{"compound": "amorphous In-Ga-Zn-O (In:Ga:Zn = 2:1:1)", "system": "In atom (neighbours O at 2.04, 2.09, 2.14 and 2.17 Å; nearest metal Zn at 3.25 Å; 2.22 Å from the defect) at an O vacancy (charge +2; the missing O was bonded to 2 In and 1 Ga; nearest metals In at 2.2 Å, Ga at 2.7 Å, Zn at 2.7 Å, In at 2.7 Å and Zn at 3.0 Å)", "method": "LAK on r2SCAN geometries", "remark": "such values missed their lab check, which had only other elements; a learned potential made the glass", "quadrupole coupling C_Q of ¹¹⁵In [MHz]": 235, "field-gradient asymmetry η": 0.70}
{"compound": "EtCpH adsorbed on Co(0001)", "system": "EtCpH: 1-ethylcyclopentadiene", "method": "rev-vdW-DF2", "remark": "this method missed its lab check", "adsorption energy (negative if bound) [eV]": -1.76, "formation energy (against CH4(g) and H2(g)) [eV]": 5.34}
{"compound": "*AlF2I → *AlF2 + *I on the Al/Ir-terminated IrAl(110) facet", "method": "RPBE//rev-vdW-DF2", "remark": "a pose with a barely broken bond is lower; DFT didn't follow the whole path", "activation barrier from the adsorbed reactant [eV]": 0.04}
{"compound": "gaseous Ga(NEtMe)3⁻", "system": "doublet, anion of: tris(ethylmethylamido)gallium", "method": "ωB97X-D3(BJ)", "Hirshfeld charge on the Ga atom [e]": 0.23, "least positive Hirshfeld charge on one ethylmethylamido ligand [e]": -0.43, "most positive Hirshfeld charge on one ethylmethylamido ligand [e]": -0.40, "Hirshfeld spin population on the Ga atom": 0.63, "Hirshfeld spin population on each ethylmethylamido ligand": 0.12}
{"compound": "monoclinic HfO2", "system": "titanium–vacancy complex (Ti_Hf–V_O), charge -2, spin 1, on the O site with 4 Hf at a mean 2.20 Å, about C1 symmetry, nucleus: Hf with 7 O at 2.04 to 2.27 Å, 3.37 Å from the atom with the most spin", "method": "HSE06", "net spin on the atom (in its Voronoi cell) [electrons]": 0.012, "net d spin on the atom (in its PAW sphere) [electrons]": 0.010}
{"compound": "RuOF4(a) → RuF4(a) + O(a) on the Ru(0001) facet", "method": "rev-vdW-DF2", "remark": "this method missed its lab check; the saddle has no imaginary mode on a rigid slab", "activation barrier from the adsorbed reactant [eV]": 0.06, "energy of the transition state relative to the gas-phase reactant [eV]": -4.55}
{"compound": "TaSi2(10-12) slab containing one Si_Ta antisite defect 0.8 Å from its Si-terminated surface", "system": "Si shifts off the site during geometry optimization", "method": "BEEF-vdW on rescaled rev-vdW-DF2 geometries", "remark": "the same calculation in rev-vdW-DF2 missed its lab check on pure metals", "substitution energy (Si taken from solid Si, Ta returned to solid Ta) [eV]": 2.50, "segregation energy (from the like site 4.2 Å deep, negative if this site is favored) [eV]": -1.55}
{"compound": "*Ti(NH3)Cl3 → *Ti(NH3)Cl2 + *Cl on the N/Ti-terminated TiN(100) facet", "method": "r2SCAN+rVV10//rev-vdW-DF2", "remark": "the same calculation in rev-vdW-DF2 missed its lab check", "activation barrier from the adsorbed reactant [eV]": 0.83}